We ran HSE06 hybrid DFT on lithium on the strontium site (Li$_{Sr}$) in Sr$_{2}$AlGeP (space group P2$_{1}$/m, no. 11) (2e (0.18, 0.25, 0.4)) and found that its (1-/0) CTL above the VBM is 0.00 eV and its (1-/0) CTL below the CBM is 0.68 eV.

When S on Bi's site in Bi2In4S9 (space group P-3c1) is calculated with DD-RSH-CAM (remark: further charges may be stable), the (1-/1+) CTL above the VBM is 0.85 eV, the (1-/1+) CTL below the CBM is 1.19 eV, the (3-/1-) CTL above the VBM is 1.48 eV and the (3-/1-) CTL below the CBM is 0.56 eV.

When O vacancy in strontianite (SrCO3) (space group Pnma) (site 8d at 0.09 0.03 0.82) is calculated with DD-RSH-CAM, the (1+/2+) CTL above the VBM is 3.49 eV, the (1+/2+) CTL below the CBM is 5.93 eV, the (0/1+) CTL above the VBM is 4.51 eV, the (0/1+) CTL below the CBM is 4.91 eV, the (1-/0) CTL above the VBM is 7.67 eV and the (1-/0) CTL below the CBM is 1.76 eV.

When the complex formed by silicon on the nitrogen site and aluminum on the silicon site (Si$_{N}$–Al$_{Si}$) in beta-Si$_{3}$N$_{4}$ (space group P6$_{3}$/m, no. 176) is calculated with HSE06 hybrid DFT (remark: Al_Si–Si_N(+4) may not be converged), the (2+/4+) CTL above the VBM is 0.41 eV and the (2+/4+) CTL below the CBM is 5.37 eV.

When hydrogen at an interstitial site (H$_{i}$) in ordered Mg$_{0.5}$Zn$_{0.5}$O (space group R$\bar{3}$m, no. 166) is calculated with DD-RSH-CAM, the (1-/1+) CTL above the VBM is 5.43 eV and the (1-/1+) CTL below the CBM is 0.62 eV.

When interstitial oxygen (O$_{i}$) in Lu$_{3}$B$_{5}$O$_{12}$ (space group Pmna, no. 53) is calculated with DD-RSH-CAM, the (1+/2+) CTL above the VBM is 1.95 eV, the (1+/2+) CTL below the CBM is 7.04 eV, the (0/1+) CTL above the VBM is 2.10 eV, the (0/1+) CTL below the CBM is 6.89 eV, the (1-/0) CTL above the VBM is 4.78 eV and the (1-/0) CTL below the CBM is 4.21 eV.

We ran HSE06 hybrid DFT on interstitial mercury (Hg$_{i}$) in ordered Hg$_{0.5}$Zn$_{0.5}$Se (space group Pna2$_{1}$, no. 33) (remark: further charges may be stable) and found that its (1+/2+) CTL above the VBM is 0.92 eV and its (1+/2+) CTL below the CBM is 0.15 eV.

We ran HSE06 hybrid DFT on hydrogen at an interstitial site (H$_{i}$) in AgCu$_{3}$O$_{2}$ (space group R$\bar{3}$m, no. 166) and found that its (0/1+) CTL above the VBM is 1.35 eV, its (0/1+) CTL below the CBM is 0.60 eV, its (1-/0) CTL above the VBM is 1.91 eV and its (1-/0) CTL below the CBM is 0.04 eV.

When the complex formed by tantalum on the hafnium site and scandium on the hafnium site (Ta$_{Hf}$–Sc$_{Hf}$) in ferroelectric orthorhombic HfO$_{2}$ is calculated with HSE06 hybrid DFT, the (0/1+) CTL above the VBM is 0.57 eV, the (0/1+) CTL below the CBM is 5.52 eV, the (1-/0) CTL above the VBM is 4.83 eV, the (1-/0) CTL below the CBM is 1.25 eV, the (2-/1-) CTL above the VBM is 5.37 eV and the (2-/1-) CTL below the CBM is 0.71 eV.

We ran r2SCAN with HSE06 band edges on an arsenic vacancy defect (v$_{As}$) in Ti$_{2}$Ir$_{2}$BiAs (space group Pm, no. 6) (Wyckoff position 1b at (0.62, 0.5, 0.39)) (remark: further charges may be stable) and found that its (0/1+) CTL above the VBM is 0.44 eV, its (0/1+) CTL below the CBM is 0.80 eV, its (1-/0) CTL above the VBM is 0.60 eV, its (1-/0) CTL below the CBM is 0.64 eV, its (2-/1-) CTL above the VBM is 0.83 eV and its (2-/1-) CTL below the CBM is 0.41 eV.

When fluorine on the oxygen site (F$_{O}$) in RbIO$_{4}$ (space group I4$_{1}$/a, no. 88) is calculated with HSE06 hybrid DFT (remark: further charges may be stable), the (1-/1+) CTL above the VBM is 2.60 eV and the (1-/1+) CTL below the CBM is 1.96 eV.

We ran HSE06 hybrid DFT on lithium on the strontium site (Li$_{Sr}$) in Sr$_{2}$MgBiSb (space group Cmc2$_{1}$, no. 36) (on the 4a site, fractional coordinates 0, 0.03, 0) and found that its (1-/0) CTL above the VBM is 0.03 eV and its (1-/0) CTL below the CBM is 1.15 eV.